Q: What does LAK give for RhSb3Se3S5 (Cm) (remark: doubtful: it includes the strain energy of another functional's geometry)?
A: The energy of mixing from RhSb3S8 and RhSb3Se8 in the R-3m structure is 5.964 meV/atom.